Simulation summary

At the r²SCAN level, a Ga atom (neighbours O at 1.78, 1.84, 1.87 and 1.90 Å; nearest metal In at 2.98 Å; 2.31 Å from the defect) at interstitial H (charge +1; as a hydroxyl; nearest metals Ga at 2.3 Å, Zn at 2.6 Å, Zn at 2.8 Å, Ga at 3.3 Å and In at 3.5 Å) in amorphous InGaZnO4 with a low mass density of 5.24 g cm⁻³ (remark: such values missed their lab check; a learned potential made the glass) shows a quadrupole coupling C_Q of ⁷¹Ga of 19.5 MHz and a field-gradient asymmetry η of 0.52.

According to transition-state theory on ωB97M-V//r²SCAN+rVV10, the reaction O-Mo(NtBu)2(NMe2)* + NH3 → O-Mo(NtBu)2(NH2)* + HNMe2 (co-reactant's ligand exchange; following O-H* + Mo(NtBu)2(NMe2)2 → O-Mo(NtBu)2(NMe2)* + HNMe2; the grafted Mo is bonded to one O of the surface) on α-cristobalite SiO2(101) with 4.9 Q3 silanols (single Si-OH) per nm² (1.63 nm² cell) (remark: r2SCAN+rVV10 missed its lab check on barriers; a higher saddle may lie on the way; a lower path may exist) has a log10 of the rate constant of crossing the barrier in s⁻¹ (from the adsorbed state, 300 °C) of 3.2 and a log10 of the rate constant of crossing the barrier in s⁻¹ (from the adsorbed state, 400 °C) of 4.5.